Computed values

Task: estimate the transition-state theory on optB88-vdW//r2SCAN+rVV10 result for the reaction O-[C3H9Si]* + Ru(acac)3 → O-Ru(acac)2* + [C3H9Si]acac (Ru(acac)3 = tris(acetylacetonato)ruthenium) at a full inhibitor layer of (dimethylamino)trimethylsilane (bound by SiMe3(NMe2) + H* → SiC3H9* + C2H7N; 2.8 per nm²) on a-SiO2 slab with 4.1 surface OH per nm² (10 Pa gas pressure, 1.45 nm² cell) (remark: not checked against measurements; crowded by its periodic images; from a constrained structure, not a true saddle; one patch of a glass that a learned potential made; the final products' energy is unknown; the slab has a lower form; with estimated vibrations).
Answer: log10(r_net / s⁻¹) per site at 150 °C, competing reactions neglected -40.8, log10(r_net / s⁻¹) per site at 250 °C, competing reactions neglected -33.9 and log10(r_net / s⁻¹) per site at 350 °C, competing reactions neglected -29.3